At the HSE06 with r2SCAN's spin-orbit shift level, the SnS2/In2Se3-oct vdW heterojunction shows a calculated energy gap of In2Se3-oct of 1.504 eV and a calculated energy gap of SnS2 of 2.457 eV.

According to HSE06 with r2SCAN's spin-orbit shift, the arsenene/In2Se3-oct vdW heterojunction has a calculated energy gap of In2Se3-oct of 1.504 eV and a calculated energy gap of arsenene of 2.117 eV.

At the HSE06 with r2SCAN's spin-orbit shift level, the CdI2/MoS2 vdW heterojunction shows a calculated energy gap of MoS2 of 2.074 eV and a calculated energy gap of CdI2 of 3.116 eV.

At the HSE06 with r2SCAN's spin-orbit shift level, the MoSi2N4/Mo0.25W0.75Te2 vdW heterojunction shows a calculated energy gap of Mo0.25W0.75Te2 of 1.223 eV and a calculated energy gap of MoSi2N4 of 2.396 eV.

At the HSE06 with r2SCAN's spin-orbit shift level, the InSe/WSi2N4 vdW heterojunction shows a calculated energy gap of WSi2N4 of 2.730 eV and a calculated energy gap of InSe of 2.388 eV.

At the HSE06 with r2SCAN's spin-orbit shift level, the MoS2/WSeTe vdW heterojunction shows a calculated energy gap of WSeTe of 1.493 eV and a calculated energy gap of MoS2 of 2.074 eV.

At the HSE06 with r2SCAN's spin-orbit shift level, the ZrSSe/HfS2 vdW heterojunction shows a calculated energy gap of HfS2 of 2.007 eV and a calculated energy gap of ZrSSe of 1.376 eV.

According to HSE06 with r2SCAN's spin-orbit shift, the Sb2Te3/WSi2N4 vdW heterojunction has a calculated energy gap of WSi2N4 of 2.730 eV and a calculated energy gap of Sb2Te3 of 0.718 eV.

According to HSE06 with r2SCAN's spin-orbit shift, the Mo0.75W0.25Se2/ZrNBr vdW heterojunction has a calculated energy gap of ZrNBr of 2.579 eV and a calculated energy gap of Mo0.75W0.25Se2 of 1.776 eV.

According to HSE06 with r2SCAN's spin-orbit shift, the WTeSe/Mo0.5W0.5S2 vdW heterojunction has a calculated energy gap of Mo0.5W0.5S2 of 2.051 eV and a calculated energy gap of WTeSe of 1.493 eV.

At the HSE06 with r2SCAN's spin-orbit shift level, the ZrSe2/PtTe2 vdW heterojunction (remark: unreliable, as it has next to no gap) shows a calculated energy gap of PtTe2 of 0.646 eV and a calculated energy gap of ZrSe2 of 1.075 eV.

At the HSE06 with r2SCAN's spin-orbit shift level, MoO3 on PtO2 shows a calculated energy gap of PtO2 of 3.429 eV and a calculated energy gap of MoO3 of 3.037 eV.

According to HSE06 with r2SCAN's spin-orbit shift, the MoSeS/HfSe2 vdW heterojunction has a calculated energy gap of HfSe2 of 1.132 eV and a calculated energy gap of MoSeS of 1.938 eV.

According to HSE06 with r2SCAN's spin-orbit shift, the PtS2/MoSTe vdW heterojunction has a calculated energy gap of MoSTe of 1.490 eV and a calculated energy gap of PtS2 of 2.621 eV.

According to HSE06 with r2SCAN's spin-orbit shift, the WTeS/MoS2 vdW heterojunction has a calculated energy gap of MoS2 of 2.074 eV and a calculated energy gap of WTeS of 1.649 eV.

At the HSE06 with r2SCAN's spin-orbit shift level, the CdPSe3/WSe2 vdW heterojunction shows a calculated energy gap of WSe2 of 1.720 eV and a calculated energy gap of CdPSe3 of 2.368 eV.

According to HSE06 with r2SCAN's spin-orbit shift, the HfSSe/WSSe vdW heterojunction has a calculated energy gap of WSSe of 1.904 eV and a calculated energy gap of HfSSe of 1.411 eV.

According to HSE06 with r2SCAN's spin-orbit shift, the SnSe2/CdPSe3 vdW heterojunction has a calculated energy gap of CdPSe3 of 2.368 eV and a calculated energy gap of SnSe2 of 1.452 eV.

According to HSE06 with r2SCAN's spin-orbit shift, the Sb2Te3/SnS2 vdW heterojunction (remark: unreliable, as it has next to no gap) has a calculated energy gap of SnS2 of 2.457 eV and a calculated energy gap of Sb2Te3 of 0.718 eV.

According to HSE06 with r2SCAN's spin-orbit shift, the HgI2/MoS2 vdW heterojunction has a calculated energy gap of MoS2 of 2.074 eV and a calculated energy gap of HgI2 of 2.560 eV.

According to HSE06 with r2SCAN's spin-orbit shift, PtSTe on MoSe2 has a calculated energy gap of MoSe2 of 1.795 eV and a calculated energy gap of PtSTe of 1.230 eV.

At the HSE06 with r2SCAN's spin-orbit shift level, the HfNI/HfS2 vdW heterojunction shows a calculated energy gap of HfS2 of 2.007 eV and a calculated energy gap of HfNI of 1.367 eV.

According to HSE06 with r2SCAN's spin-orbit shift, PdS2 on PtTeS has a calculated energy gap of PtTeS of 1.230 eV and a calculated energy gap of PdS2 of 2.214 eV.

At the HSE06 with r2SCAN's spin-orbit shift level, TiNBr on SnSe2 shows a calculated energy gap of SnSe2 of 1.452 eV and a calculated energy gap of TiNBr of 1.597 eV.

According to HSE06 with r2SCAN's spin-orbit shift, the BiI3/In2Se3-oct vdW heterojunction has a calculated energy gap of In2Se3-oct of 1.504 eV and a calculated energy gap of BiI3 of 2.164 eV.

According to HSE06 with r2SCAN's spin-orbit shift, the GaSe/antimonene vdW heterojunction has a calculated energy gap of antimonene of 1.466 eV and a calculated energy gap of GaSe of 2.983 eV.

According to HSE06 with r2SCAN's spin-orbit shift, the Mo0.5W0.5Te2/PtTe2 vdW heterojunction has a calculated energy gap of PtTe2 of 0.646 eV and a calculated energy gap of Mo0.5W0.5Te2 of 1.286 eV.

According to HSE06 with r2SCAN's spin-orbit shift, the PtSeTe/HfNI vdW heterojunction has a calculated energy gap of HfNI of 1.367 eV and a calculated energy gap of PtSeTe of 1.131 eV.

According to HSE06 with r2SCAN's spin-orbit shift, the MoTeSe/GaS vdW heterojunction has a calculated energy gap of GaS of 3.297 eV and a calculated energy gap of MoTeSe of 1.592 eV.

At the HSE06 with r2SCAN's spin-orbit shift level, ZrSeS on HfSSe shows a calculated energy gap of HfSSe of 1.411 eV and a calculated energy gap of ZrSeS of 1.376 eV.

According to HSE06 with r2SCAN's spin-orbit shift, the WSi2N4/HfNCl vdW heterojunction has a calculated energy gap of HfNCl of 3.373 eV and a calculated energy gap of WSi2N4 of 2.730 eV.

According to HSE06 with r2SCAN's spin-orbit shift, the InSe/BiOBr vdW heterojunction has a calculated energy gap of BiOBr of 3.083 eV and a calculated energy gap of InSe of 2.388 eV.